First-principles data

At the r2SCAN level, InNb3O9 (P21) shows a crystal density of 5.66 g/cm^3, an energy relative to competing phases of 58 meV/atom and an E_coh of 6.29 eV per atom.